| Compound | System | Theory | Remark | Result |
|---|---|---|---|---|
| dissociative attachment process e + BH2F → F + BH2⁻ in the gas phase | - | CCSD(T)//ωB97X-D3(BJ) | not checked against measurements; a ground state's spin is unsure | thermodynamic threshold energy at 0 K 7.01 eV |
| polar orthorhombic O2Zr | Nb on the Zr site | r2SCAN with HSE06 band edges | this method missed its lab check | highest stable charge state 1 e; lowest stable charge state -1 e |